Calculated properties

According to r2SCAN+rVV10, perovskite KTaO3 ((110) film at 0% biaxial strain, space group Pm-3m) (remark: not checked against measurements) has a ΔE_strain relative to the unstrained structure of -0.1 meV per formula unit and an in-plane stress (σ_xx + σ_yy)/2 (tensile positive) of 0.0 GPa.